Calculations on a pair made of an interstitial Li atom and a C-on-Si substitution in low quartz (SiO₂) (charge 0, C1 symmetry, local vibrational mode: the 3rd highest of 3, in a phonon gap) with r2SCAN meta-GGA (remark: its lab check passed, but had no case like this; may lie within the host's longitudinal optical band) yield a harmonic wavenumber ν̃ of 891 cm-1 and a harmonic wavenumber ν̃ with the defect's carbon-12 atom replaced by carbon-13 of 886 cm-1.
Calculations on the band of the Si-N stretch of NH2 bonded to Mo and Si (mixed with the motion of the slab's own bonds; one mode per cell) at the reacting site after the step Mo(CO)6 → Mo(CO)5* + CO on β-Si₃N₄(0001) surface terminated with 6.0 NH₂ and 6.0 NH per nm² (cell area 1.5 nm²) with GGA-PBEsol (remark: such values missed their lab check in r2SCAN+rVV10; the product may have lower forms) yield a band position (harmonic approximation) of 773 cm-1.
With HSE06 at r2SCAN's lattice, we obtain for interstitial H next to interstitial N in monoclinic HfO2 (P21/c) (charge 0, C1 symmetry, local vibrational mode: the 3rd highest of 4, a bend or wag of H across its bond to N) a harmonic wavenumber ν̃ of 1009 cm-1.
Calculations on the band of the bend of OH bonded to Al (mixed with the Al-O stretch of OH bonded to Al; the higher in wavenumber of 2 such; 2 modes per cell) on a-Al₂O₃ (7.2 OH/nm²) (cell area 1.1 nm²) with r2SCAN+rVV10 (remark: such values missed their lab check in r2SCAN+rVV10; one small patch, and a learned potential made the glass) yield an intensity-weighted ⟨ν̃_harm⟩ of 752 cm-1.
With GGA-PBEsol, we obtain for the band of the Ge-H stretch of GeH3 bonded to Si (one mode per cell) at the reacting site after the step GeH4(g) → GeH3* + H* (at two bonded surface atoms (bare Si and bare Si)) on otherwise H-terminated Si(110) (cell area 1.3 nm²) (remark: the product may have lower forms) a band position (harmonic approximation) of 2100 cm-1.
With r2SCAN meta-GGA, we obtain for a pair made of an interstitial H atom and a Si-on-In substitution in cubic In₂O₃ (charge +2, C1 symmetry, local vibrational mode: the 2nd highest of 7, a bend or wag of H across its bond to O) a harmonic wavenumber ν̃ of 1010 cm-1 and a harmonic wavenumber after ¹⁶O → ¹⁸O isotopic substitution of one oxygen atom 0.98 Å from the defect's hydrogen of 1008 cm-1.
Calculations on a pair made of an interstitial H atom and a N-on-O substitution in hexagonal La₂O₃ (P3̄m1) (charge 0, at a 6-fold site of O, C3v symmetry, local vibrational mode: the 2nd highest of 2, a bend or wag of H across its bond to N, 2-fold degenerate) with HSE06 at r2SCAN's lattice yield a harmonic wavenumber ν̃ of 783 cm-1.
Calculations on a pair made of a C-on-Si antisite and an As-on-Si substitution in 4H-SiC (4H polytype, charge +1, C1 symmetry, local vibrational mode: the highest of 6 found about its light atoms, mostly of atoms other than the defect's C, in a phonon gap) with RPBE at r2SCAN's lattice (remark: its lab check passed, but had no case like this; the defect has a further local mode, which wasn't calculated) yield a harmonic wavenumber ν̃ of 715 cm-1.
With RPBE, we obtain for a pair made of an interstitial H atom and an interstitial H atom in Ge-I (at the measured lattice, charge 0, Cs symmetry, local vibrational mode: the 3rd highest of 4, mainly a rattling of the whole H2 molecule) (remark: the cell may be too small) a harmonic mode frequency ω (64-site supercell, Brillouin zone sampled at one point) of 699 cm-1.